Q: What does r2SCAN give for PaPuP2 [R-3m]?
A: The plasma frequency is 2.11 eV, the rms electron group velocity at EF is 2.52 ×10⁵ m/s, the resistivity–mean free path product (ρλ) is 30.4 ×10⁻¹⁶ Ω m², the minimum plasma frequency is 2.09 eV, the max. plasma freq. is 2.15 eV and the ρ × λ (best axis) is 30.3 ×10⁻¹⁶ Ω m².